We ran DFT (PBEsol) on Na3LiPo4Se4S4 (space group C222) and found that its mean interatomic distance between lithium and its 6 nearest neighbouring atoms is 2.857 Å.